Calculated properties

RPBE//rev-vdW-DF2 run on decomposition step of surface-bound cyclic C(CH2)CHCHCHCH to cyclic C(CH)CHCHCHCH plus adsorbed H on Rh(100) (remark: not checked against measurements) finished: reaction energy E_rxn, non-interacting separate adsorbates = 0.46 eV
optB88-vdW//rev-vdW-DF2 run on dissociation of adsorbed Zr(CH3) into Zr(CH2)* and H* on Al-terminated ZrAl3(110) (D0₂₃ structure) (remark: this method puts whole depositions too far uphill) finished: reaction energy E_rxn, non-interacting separate adsorbates = 0.19 eV
r2SCAN+rVV10//rev-vdW-DF2 run on the reaction Al(CH3CH(CH2)CH3)2(iPr-amd)* → Al(CH3CH(CH2)CH3)(iPr-amd)* + CH3CH(CH2)CH3* on Al/Cu-terminated η2-CuAl(001) (axes b < c < a), iPr-amd: N,N'-diisopropylacetamidinate (remark: this method puts whole depositions too far uphill) finished: reaction energy E_rxn, non-interacting separate adsorbates = -1.13 eV
RPBE//r2SCAN+rVV10 run on a-SiO2 at a surface coverage of 4.1 OH/nm², reaction O-H* + O-La(C5H5)2* → (O)2La(C5H5)* + CpH (later ligand exchange; following O-H* + LaCp3 → O-La(C5H5)2* + CpH; the grafted La is bonded to one O and two OH of the surface), computational cell spanning 1.45 nm^2 (remark: not checked against measurements; one patch of a glass that a learned potential made) finished: reaction energy to the separated products = -0.23 eV, ΔEr to the adsorbed state, before desorption = -0.21 eV, energy required to desorb the gaseous product = -0.02 eV